Crystal; Symmetry; Method; net spin moment [μ_B/atom]
Rb₂HgCl₂F₂; No. 139; optB86b-vdW; 0.00